DFT results

With ωB97M-V/C-PCM//B3LYP-D4, we obtain for the GeH(GeH3)2–OH + HF reaction in water (Ge–O cleavage, cluster model of Ge) (3 additional explicit H₂O, etchant at 1 mol L⁻¹, associative reaction path) (remark: this method missed its lab check; no saddle was found, so a constrained structure stands in for it; in ωB97M-V/SMD it lies below a neighboring minimum, so is no barrier from that side) a ΔG of TS2 vs. separated reactants (Ge–O cleavage, 25 °C) of 19.7 kJ mol⁻¹.

Calculations on W at a Σ = 5 (001) twist boundary in bcc Mo (0.99 nm² per solute atom) with r2SCAN meta-GGA (remark: not checked against measurements) yield an E_seg^FS (substitutional site in bulk Mo → most stable site on either fracture surface, negative = bound) of 0.01 eV.

Calculations on an isolated [110] nanowire with a diameter of 0.61 nm, made of NbAs [I4_1md] (8-atom Nb4As4 repeat unit, axial transport at 300 K) with PBEsol on rescaled r²SCAN geometries (remark: not checked against measurements; partly reconstructed from the ideal cut) yield a ballistic conductance for a Fermi level shift of -0.2 eV of 3.07 G₀, a ballistic conductance for a Fermi level shift of -0.1 eV of 3.00 G₀, a ballistic conductance for a Fermi level shift of +0.1 eV of 3.00 G₀ and a ballistic conductance for a Fermi level shift of +0.2 eV of 3.00 G₀.

Calculations on the gas-phase dissociative electron attachment e⁻ + Sb(SH)3 → Sb(SH)2⁻ + SH with B2GP-PLYP-D3(BJ)//ωB97X-D3(BJ) (remark: not checked against measurements) yield a 0 K thermochemical threshold energy of 0.73 eV.

With LAK on r²SCAN geometries, we obtain for an In atom (bonded to 5 O; 3.73 Å from the defect) at interstitial H (charge -1; as H on metal; nearest metals In at 1.8 Å, Zn at 2.0 Å, In at 2.2 Å, In at 2.7 Å and Zn at 2.8 Å) in InGaZnO4 in the amorphous phase (remark: such values missed their lab check, which had only other elements; a learned potential made the glass; usually not the lowest form at this charge) a ¹¹⁵In quadrupolar coupling constant C_Q of -133 MHz.

With HSE06 hybrid DFT, we obtain for In on Cd's site in wurtzite CdS [P63mc] (remark: this method missed its lab check) a max. stable charge state q of 1 e and a lowest value of q among the stable charge states of 0.00 e.

Calculations on the reaction Hf(NMe2)4 → C8H23HfN4* + H* (by C-H scission; Hf(NMe2)4 = tetrakis(dimethylamido)hafnium) at a full inhibitor layer of methoxytrimethylsilane (bound by SiMe3(OMe) → SiC4H11O* + ½ H2; 2.5 per nm²), less one molecule per cell, on clean (0001) surface of ruthenium (at a gas pressure of 10 Pa, in a 1.57 nm² simulation cell) with transition-state theory on rev-vdW-DF2//r²SCAN+rVV10 (remark: not checked against measurements; a higher saddle may lie on the way; an unconfirmed saddle; assumes that the H is carried off; no path to this product was searched; the inhibitors move aside, over an unknown barrier; with estimated vibrations) yield a log10 of the net turnover frequency in s⁻¹ at 150 °C, neglecting competing reactions of 2.7, a log10 of the net turnover frequency in s⁻¹ at 250 °C, neglecting competing reactions of 0.9 and a log10 of the net turnover frequency in s⁻¹ at 350 °C, neglecting competing reactions of -0.3.

Calculations on V_O-Sn_Hf in monoclinic HfO2 (O site with Hf coordination number 3 and average bond distance 2.08 Å, supercell moment 0 μB for charge +2, 1 μB for charge +1, metastable atomic arrangement for charge +1) with HISS (remark: one charge is never the lowest (negative U); such barriers missed their lab check, and real ones can be far lower) yield a classical activation energy for electron capture at charge +2, from the CC diagram of 0.24 eV and a nonradiative electron capture barrier in the Marcus approximation, charge state +2 before capture of 0.09 eV.

Calculations on gaseous ZrCl(OH)3 (name: chlorotrihydroxozirconium) with B2GP-PLYP-D3(BJ)//ωB97X-D3(BJ) (remark: not checked against measurements) yield an ionization energy without geometry relaxation of 11.04 eV.

Calculations on BaPdAs [P-6m2] (r2SCAN structure) with PBEsol + Boltzmann transport with a constant mean free path (remark: the same calculation in r2SCAN missed its lab check; without dispersion, so weakly bound layers or chains may lie too far apart; so anisotropic that a polycrystal's value can lie far from the mean) yield an ordinary RH at 295 K (H ∥ a, low-field limit, negative if electron-like) of 7.42 ×10⁻¹⁰ m³/C, a low-field ordinary Hall coefficient RH at 295 K for B ∥ c of 5.15 ×10⁻¹⁰ m³/C and a low-field ordinary Hall constant at 295 K, averaged over field directions (positive if hole-like) of 6.66 ×10⁻¹⁰ m³/C.

With r2SCAN meta-GGA, we obtain for a Si dangling bond (backed by three O) with As in place of the Si near the interface of SiO2 on Si(001) (3.1 Å into the a-SiO2 from interface 1) (remark: one site in one model; not checked against measurements) a passivation reaction energy (negative if exothermic) exchanging atoms with grey As and Si (Fermi level at mid-gap of Si) of 1.77 eV.

Calculations on the reaction cyclo[CH(SiH3)CHCHCHCH]* → (Cp)* + SiH3* on Si-terminated tetragonal MoSi2(112) with harmonic transition-state theory on r²SCAN+rVV10//rev-vdW-DF2 (remark: the same calculation in rev-vdW-DF2 missed its lab check on barriers; the surface itself rearranges; a much lower path may exist) yield a log10 of the reverse rate coefficient in s⁻¹ per surface site at 300 °C, for unit coverages of the reacting species of -2.0.

With r²SCAN on r²SCAN+rVV10 geometries, we obtain for the reaction Ta-O + H2O → Ta-OH + H-O of one molecule with one Ta-O bond in amorphous Ta2O5 (at one 1.85 Å bond picked for a low transition state, with the attacked Ta bonded to 5 O, and the leaving O to 2 Ta at an angle of 134° to the bond) (remark: not checked against measurements; a learned potential made the glass; other bonds change too; the search is unsure in glasses with a metal) an insertion energy of the intact molecule from the gas phase to a site beside the bond in the empty glass of -0.79 eV.

Calculations on the reaction Si2H6* + Br* → SiH3SiH2* + HBr* on Si-terminated ZrSi2(021) (axes c < a < b) with RPBE//rev-vdW-DF2 (remark: not checked against measurements; a pose with a barely broken bond is lower) yield a reaction energy E_rxn, non-interacting separate adsorbates of 0.57 eV.

Calculations on the elementary step CH3CH2OH* → CH3CHOH* + H* on CO-covered Rh(111) with 9.9 preadsorbed CO per nm² (slab cell with a surface area of 1.01 nm²) with RPBE//rev-vdW-DF2 (remark: includes a transfer of charge that depends on the cell, and is probably overstated; the barrier may be too high, as the path starts above the reactants' lowest state; the barrier may be too low, as DFT didn't follow the whole path) yield a reverse reaction barrier with respect to separately adsorbed products of 1.12 eV.

Calculations on interstitial O in amorphous In-Ga-O with an In/Ga atomic ratio of 1/1 (at a site where it rests at charge 0 as a peroxide ion, with O bonded to In at 2.17 Å, In at 2.19 Å, and O bonded to Ga at 1.96 Å, Ga at 2.20 Å, In at 2.29 Å) with HSE06 (relaxed in HSE06) (remark: a learned potential made the glass; not checked against measurements, and a related check on crystals missed; the RPA puts such levels lower in energy; one site in one model) yield a (0/−2) defect level below the bottom of the conduction band of 1.01 eV.

Calculations on an O atom (bonded to 3 In; 2.61 Å from the defect) at interstitial H (charge +1; as a hydroxyl; nearest metals In at 2.5 Å, In at 2.6 Å, In at 2.8 Å, In at 2.9 Å and In at 2.9 Å) in a-In–Ga–Zn–O with cation ratio In:Ga:Zn = 10:1:1 with LAK on r²SCAN geometries (remark: such values missed their lab check; a learned potential made the glass; the structure isn't a minimum in HSE06; includes a lasting rearrangement of the glass) yield a C_Q(¹⁷O) of 5.45 MHz.

Calculations on trimethylaluminium adsorbed on a full inhibitor layer of (dimethylamino)trimethylsilane (bound by SiMe3(NMe2) + H* → SiC3H9* + C2H7N; 2.7 per nm²), less one molecule per cell, on amorphous Al2O3 with 7.2 OH per 100 Å² of surface (at a gas pressure of 10 Pa, in a 1.11 nm² simulation cell) with transition-state theory on rev-vdW-DF2//r²SCAN+rVV10 (remark: not checked against measurements; one patch of a glass that a learned potential made; the slab has a lower form; with estimated vibrations) yield a log10 of the fractional coverage of physisorbed or chemisorbed intact molecules in equilibrium with the gas at 250 °C, not counting reactions of -0.2.

With HSE06 hybrid DFT, we obtain for N on Si's site in β-Si3N4 [P63/m] (charge 0, spin 1/2, about C1 symmetry, nucleus: Si with 4 N at 1.72 to 1.79 Å, 2.76 Å from the atom with the most spin) a net spin within the atom's Voronoi cell of 0.009 electrons, a l = 0 projected spin population in the atom's PAW sphere of 0.001 electrons, a p-projected spin magnetization within the atom's PAW sphere of 0.002 electrons and an integrated d spin density inside the atomic PAW sphere of 0.003 electrons.

Calculations on orthorhombic Pca2_1 HfO2 with Gd and Sc on 6.25% and 6.25% of the cation sites and compensating V_O on 3.12% of the O sites (unstressed, one Hf28Gd2Sc2O62 SQS, uniform polarization inversion, polar → tetragonal → reversed polar) with r²SCAN+rVV10 (remark: not checked against measurements) yield a ferroelectric switching barrier of 48.7 meV per formula unit, a relative energy of the reversed state (initial state = 0, dopants not redistributed) of 22.2 meV per formula unit and a Psp (half the switching charge along c) of 44.9 μC cm⁻².

With HSE06 on r²SCAN geometries, we obtain for an O atom (bonded to 1 In and 3 Zn; 3.15 Å from the defect) at an O vacancy holding one H (charge +1; as H on metal; the missing O was bonded to 1 In and 3 Zn; nearest metals Zn at 1.9 Å, Zn at 1.9 Å, Zn at 2.5 Å, In at 2.7 Å and In at 3.3 Å) in In-Zn-O in the amorphous phase (In:Zn at. ratio 1:3) (remark: such values missed their lab check; a learned potential made the glass; the structure isn't a minimum in HSE06) a C_Q(¹⁷O) of -3.17 MHz.

Calculations on a Ga atom (with a share of the trapped electrons; neighbours O at 1.87, 1.89 and 1.94 Å; nearest metal Ga at 2.48 Å; 1.52 Å from the defect) at an O vacancy holding one H (charge -1; as H on metal; the missing O was bonded to 1 In and 2 Ga; nearest metals Ga at 1.5 Å, Ga at 1.7 Å, In at 2.7 Å, Zn at 3.1 Å and In at 3.5 Å) in a-In–Ga–Zn–O with cation ratio In:Ga:Zn = 1:3:2 with r²SCAN ΔSCF (remark: not checked against measurements; a learned potential made the glass; metals trap two of the electrons, and in HSE06 such forms are almost never as stable as charge +1; without the cell's charged background, about 0.2 eV higher per unit of positive charge) yield a Ga 2p XPS binding energy shift vs. the mean over Ga atoms in the defect-free film of -0.41 eV.

Calculations on the reaction Si-C + HF → Si-F + H-C of one molecule with one Si-C bond in amorphous SiBCN with 8 at.% H (Si28B24N54C8H10 model) (lowest obtained in a survey of bonds of the same type) with rev-vdW-DF2 on r²SCAN+rVV10 geometries (remark: the same calculation in r2SCAN+rVV10 missed its lab check on reaction energies; the glass is a bond-switching model; this glass's gap and easiest reactions may be those of defects; the attacked bond doesn't fully break) yield a ΔrE relative to the infinitely separated molecule and glass, negative if exoergic of -3.35 eV.

Calculations on a neutral Li atom interacting with a neutral Sr atom in vacuum (lowest-lying state found, unrestricted orbitals) with scalar-relativistic MP2 (remark: unlike r2SCAN's) yield a Nα − Nβ at R = 0.8 Å of 1, a Nα − Nβ at R = 0.9 Å of 1, a Nα − Nβ at R = 1 Å of 1, a Nα − Nβ at R = 1.1 Å of 1 and a Nα − Nβ at R = 1.2 Å of 1.

With HSE06 hybrid DFT, we obtain for molecular O2 at an interstitial site in a-In2O3 (next to a void, where at charge 0 it settles as molecular O2 in the triplet state, one O lacking metal bonds and the other forming a 2.62 Å bond to In) (remark: a learned potential made the glass; not checked against measurements, and a related check on crystals missed; one site in one model) an effective correlation energy U of -0.53 eV.

With RPBE-D3//r²SCAN+rVV10, we obtain for PhSH adsorbed on bare Cu2O(111) (coverage 0.81 per nm², intact) (remark: not checked against measurements) an adsorbate binding energy Eb (more negative = stronger binding) of -1.87 eV.

With r²SCAN+rVV10, we obtain for the reaction SiMe2(nBu)(NMe2) → SiMe2(nBu)* + NMe2* (SiMe2(nBu)(NMe2) = butyl(dimethylamino)dimethylsilane) on bare TiN(100) (1.16 nm² cell) (remark: not checked against measurements) a reaction energy from the separated reactants to the adsorbed products, with the surface annealed of -0.62 eV.

With rev-vdW-DF2, we obtain for the band of the torsion of OH bonded to Si (the higher in wavenumber of 2 such; one mode per cell) at the reacting site after the step O-Hf(C5H5)(NMe2)2* → O-HfH(C5H5)(NMe2)* + MeN=CH2 (earlier: HfCp(NMe2)3 binds at O-H and loses NMe2 as HNMe2) on α-cristobalite SiO2(101) with 4.9 single silanols per nm² (1.6 nm² cell) (remark: not checked against measurements; the product may have lower forms; less sure, as it couples to atoms that were held) an integrated IR absorption intensity per cell, polarised along the surface normal of 3.2 km/mol.

With r2SCAN meta-GGA, we obtain for an O atom (bonded to 1 In and 3 Zn; 3.66 Å from the defect) at an O vacancy holding two H (charge +2; as one H on metal and a hydroxyl; the missing O was bonded to 3 In and 1 Zn; nearest metals Zn at 1.9 Å, In at 2.0 Å, In at 2.3 Å, In at 2.9 Å and Zn at 3.7 Å) in amorphous In-Ga-Zn oxide (In:Ga:Zn = 1:1:2) (remark: such values missed their lab check; a learned potential made the glass) a C_Q(¹⁷O) of 1.87 MHz and an EFG tensor asymmetry of 0.14.

Calculations on the reaction Ga(CH3)3(g) + H* → Ga(CH3)2* + CH4(g) (exchange with a surface group; the molecule's C atom bonds to the surface group's H atom, and the rest of the molecule stays on the surface) at a surface Ga atom on H-covered GaN(0001) (H on three top atoms in four, 1.05 nm² cell) with r²SCAN+rVV10 (remark: not checked against measurements; other bonds change too; the product isn't quite the equation's) yield a reverse barrier height with respect to the products in their adsorbed state of 0.88 eV.

With PBEsol on r²SCAN geometries, we obtain for titanium on a niobium site at a coherent twin boundary (CTB) on (112) in Nb [Im-3m] (after in-plane rigid-body translation from the ideal configuration) (remark: not checked against measurements) an E_seg at the site nearest the fault plane, negative for binding of -0.117 eV.

Calculations on the reaction Si-CH3 + H2 → Si-H + CH4 of one molecule with one Si-CH3 bond in a-SiC:H with 42 at.% H (modeled as Si40C44H60) (for cleavage of one typical Si–C bond of length 1.86 Å, Si center bound to 4 C, departing C bound to 3 H and 1 Si, angles at C of 107°, 113° and 114° to the bond) with transition-state theory on r²SCAN+rVV10 (remark: not checked against measurements; the glass is a bond-switching model; other bonds change too; may be several orders of magnitude too high; no tunnelling or back reaction) yield a log10 of the reaction rate constant k in s⁻¹ at 25 °C, starting from the molecular precursor state beside the bond of -38.0 and a log10 of the number of reactions per bond per second at 25 °C when equilibrated with the gas at 1 bar of -43.3.